DFT results

When a Fe_Rh center in B2 rhodium aluminide (substitution level 1/16) is calculated with DFT (PBE), the unit cell dimension a is 2.994 Å, the average distance from the dopant site to its 8 nearest neighbors is 2.537 Å and the relative variation of the volume per atom is -0.813 %.

When Si substituting for Al in InAlO3 in R3c (1 in 8) is calculated with DFT (PBEsol), the unit cell dimension a is 5.160 Å, the unit-cell edge length c is 13.24 Å, the average distance from the dopant site to its 6 nearest neighbors is 1.833 Å and the relative variation of the volume per atom is -0.366 %.

We ran DFT (PBEsol) on O substituting for N (site 1 of 2) in beta-Ge3N4 in P63/m (12.5% O) and found that its unit cell dimension a is 8.121 Å, its unit-cell edge length c is 3.145 Å, its average distance from the dopant site to its 3 nearest neighbors is 1.906 Å and its relative variation of the volume per atom is 3.235 %.

When tetragonal Ti-Nb-Ru-Al compound TiNbRu4Al2 in P4/mmm, tetragonal is calculated with DFT (r2SCAN), the unit cell dimension a is 4.317 Å and the unit-cell edge length c is 6.106 Å.